The band of the antisymmetric C-H stretch of CH2 bonded to C and Zn (mixed with the antisymmetric C-H stretch of CH3 bonded to C; one mode per cell) at the reacting site after the step Hf-O-H* + ZnEt2 → Hf-O-ZnEt* + C2H6 (earlier: HfCl4 binds at O-H and loses Cl as HCl, then H2O replaces the grafted group's Cl with OH, releasing HCl (three times)) on hydroxylated (101) face of α-cristobalite SiO₂ with 4.9 OH nm⁻² present as single silanols (1.6 nm² cell) was studied in GGA-PBEsol (remark: not checked against measurements; another conformer than in r2SCAN+rVV10; the product may have lower forms; rough, from few k-points), where its IR band intensity per simulation cell (sum over both field directions parallel to the surface) equals 3.4 km/mol.